Simulation summary

Calculations on Nd-doped tetragonal (P42/nmc) ZrO₂ with Nd on 6.25% of cation sites and compensating vacancies on 1.56% of O sites (zero pressure, one Zr₃₀Nd₂O₆₃ SQS) with DFT (PBEsol) (remark: not checked against measurements) yield a shortest cell edge in the pseudocubic setting of 5.100 Å, an intermediate-length cell edge in the pseudocubic setting of 5.118 Å and a maximum pseudocubic lattice parameter of 5.164 Å.
With hybrid DFT (HSE06), we obtain for the point defect Re_Si in beta-silicon nitride (total spin moment of 1 μB in the +2 charge state and 2 μB in the +1 charge state) (remark: such values missed their lab check) a Franck–Condon energy EFC in final charge state +2, from the ground-state geometry of initial charge state +1 of 0.78 eV, a Huang–Rhys factor in charge state +2, starting from the geometry of charge state +1 of 19, an effective phonon frequency ħΩ for charge state +2 in the +2/+1 configuration coordinate diagram of 33 meV, a Franck–Condon energy EFC in final charge state +1, from the ground-state geometry of initial charge state +2 of 0.80 eV, a Huang–Rhys factor in charge state +1, starting from the geometry of charge state +2 of 19 and an effective phonon frequency ħΩ for charge state +1 in the +2/+1 configuration coordinate diagram of 34 meV.
Calculations on electron-impact ion-pair formation from gas-phase SiCl₂(SH) giving SiCl(SH)⁺ and Cl⁻ with B2GP-PLYP-D3(BJ)//ωB97X-D3(BJ) (remark: not checked against measurements) yield a 0 K thermochemical limit for the reaction of 8.28 eV.
With r2SCAN-D4//ωB97X-D3(BJ), we obtain for the gas-phase ion-pair formation e⁻ + BH(OiPr) → BH⁻ + OiPr⁺ (rearranged) + e⁻ (remark: not checked against measurements) a 0 K thermochemical limit for the reaction of 10.64 eV.